Calculations on RhCl₂ adsorbed on RhAl(110) exposing both Al and Rh atoms with rev-vdW-DF2 yield a shortest Rh–Al bond length between adsorbate and surface of 2.36 Å, a shortest rhodium-rhodium bond from adsorbate to surface of 2.81 Å, a shortest Cl–Rh bond length between adsorbate and surface of 2.48 Å and a longest Rh-Cl bond length in the adsorbate of 2.33 Å.